DFT results

## polar orthorhombic (Pca21) Hf0.5Zr0.5O2 with Ca on 3.12% of the cation sites and compensating vacancies on 1.56% of the O sites, (111) film at +3% biaxial strain, one quasi-random Zr16Hf15CaO63 cell
r2SCAN+rVV10 results
mean Bader charge on Ca atoms: 1.59 e
mean Bader charge on Hf atoms: 2.73 e
mean Bader charge on Zr atoms: 2.69 e
mean Bader charge on O atoms: -1.36 e